## TaWMoP3 (R3), vanadium substituting for W, 1-in-4 replacement
DFT-PBEsol results
substitution energy: -0.8 eV

## Ag3PSe4 (Pmn21), Ni substituting for P, 1 in 4
r²SCAN+rVV10 results
substitution energy: 1.1 eV

## InGa5N5Sb (P3m1), C_{N} (site 3 of 5), 1-in-15 replacement
PET-MAD-S 1.6 (machine-learned potential) results
substitution energy: 2.5 eV

## BaP3 (C2/m), As substituting for P (3-fold site), 1 in 24
DFT-r2SCAN results
substitution energy: 0.3 eV

## La3Pd4Ge4 (C2/m), Ga substituting for Ge (5-fold site), 1 in 12
DFT-r2SCAN results
substitution energy: 0.1 eV

## PtPdNi3 (C2/m), Au_{Pd}, 1-in-6 replacement
optB86b-vdW results
remark: doubtful: it includes the strain energy of another functional's geometry
substitution energy: 0.2 eV

## MgAu6Ag (P-6m2), Cd_{Au} (site 2 of 2), 1-in-18 replacement
MACE-MPA-0 (machine-learned potential) results
substitution energy: -0.2 eV

## Cu3Au-type Pt3In, Sb_{Pt}, 1-in-24 replacement
DFT-PBEsol results
substitution energy: -0.1 eV

## ZrNi2Si2 (I4/mmm), Cr_{Zr}, 1-in-5 replacement
BLYP results
remark: doubtful: it includes the strain energy of another functional's geometry
substitution energy: 2.8 eV

## Pd3Te4 (C2/m), Br_{Te} (4-fold site), 1-in-16 replacement
DFT-r2SCAN results
substitution energy: -0.1 eV

## Hf8C4N3 (C2/m), Nb substituting for Hf (next to 4 C and 1 N), 1 in 16
BEEF-vdW results
remark: doubtful: it includes the strain energy of another functional's geometry
substitution energy: 0.7 eV

## YScZn6 (P4/mmm), Hg_{Zn} (next to 8 Zn), 1-in-24 replacement
DFT-r2SCAN results
substitution energy: 0.3 eV